DFT results

formula & symmetry & theory & result \\
\hline
Na5BrI4 & I4/mmm, No. 139 & PBEsol & mean electron mass 0.27 m_e \\
YNiGe2 & Cmcm, No. 63 & r2SCAN & lattice constant a 4.094 Å; lattice constant b 16.64 Å; lattice constant c 4.131 Å; density 6.913 g/cm³; mean distance to the nearest neighbour 2.512 Å; shortest distance between two atoms 2.285 Å \\